Simulation summary

[r2SCAN+rVV10//rev-vdW-DF2] CH3CHI(ads) on CO-precovered Ir(111) with a CO areal density of 7.8 × 10^14 cm⁻², cell cross-section 1.03 nm^2 (remark: the same calculation in rev-vdW-DF2 missed its lab check on clean surfaces; the layer rearranges into a higher form than its reference, and a lower one may exist; an adsorbed state may be short-lived): formation energy relative to CH4(g), HI(g) and H2(g) = 1.07 eV